Crystal & Symmetry & Functional & 400–700 nm absorption cross section per volume of a sphere in water in the small-particle limit [μm²/μm³] & 700–1350 nm absorption cross section per volume of a sphere in water in the small-particle limit [μm²/μm³] \\
\hline
Hf2CuSi & P21/m & r²SCAN & 20 & 7.1 \\
Lu3Cu4Si4 & Immm & r²SCAN & 12 & 5.2 \\
Sr2Au4ZnSn3 & P-4m2 & r²SCAN & 22 & 6.0 \\
Y5In2Ga2 & Cmce & r²SCAN & 23 & 5.5 \\
Li4RuPdGa2 & P-4m2 & r²SCAN & 22 & 4.1 \\
LaPtAuIn & F-43m & r²SCAN & 27 & 3.2 \\
Ca5AgAu4 & P4/mmm & r²SCAN & 41 & 6.8 \\
Ba2Cu5Al5 & Amm2 & r²SCAN & 15 & 5.0 \\
CaPd2Si2 & I4/mmm & r²SCAN & 32 & 5.4 \\
Sr3Ga2Ge4 & C2/m & r²SCAN & 9.2 & 3.1 \\
Sr2PdSi2 & C2/m & r²SCAN & 23 & 7.9 \\
CuSeS & Pmn21 & r²SCAN & 18 & 19 \\
CaZn10In & Pmmm & r²SCAN & 8.8 & 2.4 \\
HoGa2 & P6/mmm & r²SCAN & 13 & 7.4 \\
CaY3Mg4 & P4/mmm & r²SCAN & 23 & 8.2 \\
La2Cu4InGe3 & P-4m2 & r²SCAN & 16 & 7.7 \\
RhPdSn2 & Pmc21 & r²SCAN & 14 & 4.5 \\
Ca2AgGe3 & Fmmm & r²SCAN & 11 & 5.4 \\
InGa3Bi & C2/m & r²SCAN & 6.1 & 1.4 \\
L11 PtCu & R-3m & r²SCAN & 18 & 3.4 \\
MgAu5Ge & P4/mmm & r²SCAN & 20 & 2.4 \\
Sc3Pd4P4 & Immm & r²SCAN & 13 & 5.5 \\
Ba2Au2Sn3 & Cmcm & r²SCAN & 17 & 6.2 \\
V2RhIr5 & Amm2 & r²SCAN & 5.3 & 2.2 \\